Computed values

According to HSE, substitutional Ru on the Ta site in B-tantalum pentoxide has a PL band width W(300 K) for electron capture by the 0 state of 0.65 eV.

At the DD-RSH-CAM level, substitutional Br on the N site in h-boron nitride shows a PL band width W(300 K) for electron capture by the +1 state of 0.76 eV.

According to DD-RSH-CAM, substitutional B on the Hf site in baddeleyite-type hafnium oxide (remark: this method missed its lab check on levels) has a PL band width W(300 K) for electron capture by the 0 state of 0.80 eV.

At the DD-RSH-CAM level, substitutional Gd on the Al site in Al7InN8 (space group No. 8) (an ordered alloy, on the 2a site with 4 N neighbours at a mean 1.91 Å) shows a PL band width W(300 K) for electron capture by the +1 state of 0.52 eV.

At the HSE level, Mo at an interstitial site in anatase titanium dioxide (space group No. 141) (remark: a lower state may be missing; an unsure finite-size correction; this method missed its lab check on levels) shows an emission linewidth at 300 K for hole capture by the +5 charge state of 0.66 eV.

At the DD-RSH-CAM level, substitutional Co on the Mg site in normal spinel magnesium aluminate (remark: this method missed its lab check on levels) shows a PL band width W(300 K) for electron capture by the +1 state of 0.87 eV.

At the DD-RSH-CAM level, Pt on Si's site in 3C-SiC (space group F-43m) shows an emission linewidth at 300 K for hole capture by the 0 charge state of 0.38 eV.

At the DD-RSH-CAM level, substitutional Ta on the Zr site in monoclinic zirconia (remark: a lower state may be missing; this method missed its lab check on levels) shows an emission linewidth at 300 K for hole capture by the 0 charge state of 0.69 eV.